DFT results

Q: What does r2SCAN with hybrid band edges give for a-Hf$_{0.9}$B$_{0.1}$O$_{1.95}$ on ML molybdenum disulfide (remark: a learned potential made the glass; this method failed its lab check)?
A: The ΔE$_{c}$ (Hf$_{0.9}$B$_{0.1}$O$_{1.95}$ relative to MoS$_{2}$) is 2.226 eV and the ΔE$_{v}$ (hole barrier) is 1.955 eV.

Task: estimate the r2SCAN result for a LaRh$_{2}$/4H-SiC(0001) Schottky contact.
Answer: interface energy per unit area 0.87 J m⁻²

Q: What does r2SCAN+rVV10 with HSE06 band edges give for Pnnm CuSe2(101) on Fm-3m GeTe(100) (remark: this method failed a lab check: a barrier's change between two metals on one substrate)?
A: The electron barrier height is 0.63 eV and the hole barrier height is -0.35 eV.

Q: What does r2SCAN+rVV10 give for CuPd(110) on In2O3(11−20) (corundum structure)?
A: The separation between the metal and substrate slabs is 1.33 Å.

Task: estimate the r2SCAN with HSE06 band edges result for Ni on amorphous Al2O3 (remark: a learned potential made the glass; doubtful).
Answer: hole barrier height 3.826 eV

Q: What does r2SCAN+rVV10 give for cubic platinum(110) grown on cubic MgAu(110)?
A: The work per unit area to separate the interface into two free surfaces is 3.38 J m⁻², the minimum distance across the interface d$_{min}$ is 2.52 Å and the Φ(Pt) − Φ(MgAu) is 1.25 eV.

Q: What does r2SCAN give for P_Si at the Mo(110)/4H-SiC(0001) interface (1.22×10¹⁴ per cm²) (remark: a lone dopant may differ; an idealized interface; this method failed its lab check on Si and Ge)?
A: The Schottky barrier height change for electrons relative to the clean interface is -0.09 eV.

Q: What does r2SCAN+rVV10 give for Fm-3m Au(111) on R-3c LaAlO3(11-20)?
A: The minimum distance across the interface d$_{min}$ is 2.33 Å and the interface dipole potential is 0.92 eV.